Simulation summary

Within MACE-MPA-0+D3(BJ) (machine-learned potential), hexagonal Li3P (space group P63/mmc) is found to have a formation energy of -0.8 eV/atom. Within PBEsol+D3, trigonal SnSTe (space group P3m1) (remark: doubtful: it includes the strain energy of another functional's geometry) is found to have a formation energy of -0.2 eV/atom.